| compound | symmetry | functional | result |
|---|---|---|---|
| KBeSnCl5 | C2/c | r2SCAN+rVV10 | Be quadrupolar coupling constant C$_{Q}$ (absolute value) 0.041 MHz; highest-frequency Be NQR line 0.022 MHz; tin electric field gradient (V$_{zz}$) -10.6 ×10²¹ V/m²; Sn-site field-gradient asymmetry parameter 0.34 |
| Cs$_{2}$PoS$_{2}$ | Cmc2$_{1}$, No. 36 | r2SCAN+rVV10 | NN Po–S separation 2.56 Å; NN Cs–S separation 3.47 Å |
| ZrSbSe$_{4}$ | C2/m, No. 12 | r2SCAN+rVV10 | Zr-4d N(E$_{F}$) per eV per Zr atom 0.45; Sb-5s N(E$_{F}$) per eV per Sb atom 0.37; Sb-5p N(E$_{F}$) per eV per Sb atom 0.037; Se-4p N(E$_{F}$) per eV per Se atom 0.30 |
| TaY$_{2}$La$_{3}$N$_{6}$ | C2/m, No. 12 | r2SCAN meta-GGA | elastic tensor component C$_{11}$ 294 GPa; elastic tensor component C$_{12}$ 86.9 GPa; elastic tensor component C$_{13}$ 108 GPa; elastic tensor component C$_{22}$ 292 GPa; elastic tensor component C$_{23}$ 106 GPa; elastic tensor component C$_{33}$ 333 GPa |
| PuPaCdO$_{6}$ | P4$_{2}$nm, No. 102 | r2SCAN+U | width of the fully spin-polarized energy window below the VBM 0.45 eV; fully spin-polarised energy range at the bottom of the conduction band 0.50 eV |
| orthorhombic TlNO$_{3}$ | - | HSE06 hybrid DFT | theoretical smallest direct gap 4.59 eV; theoretical E$_{g}$^SOC 4.42 eV; theoretical SOC-corrected minimum direct gap 4.42 eV |
| Ag$_{2}$Mg$_{6}$Ba | P4/mmm, No. 123 | r2SCAN meta-GGA | NN Mg–Ag separation 2.84 Å; shortest Mg–Mg bond length 3.16 Å; NN Ba–Ag separation 3.57 Å |
| Pt$_{2}$Rh$_{3}$Ru$_{4}$ | C2/m, No. 12 | r2SCAN meta-GGA | elastic tensor component C$_{11}$ 475 GPa; elastic tensor component C$_{12}$ 211 GPa; elastic tensor component C$_{13}$ 207 GPa; elastic tensor component C$_{22}$ 497 GPa; elastic tensor component C$_{23}$ 214 GPa; elastic tensor component C$_{33}$ 482 GPa |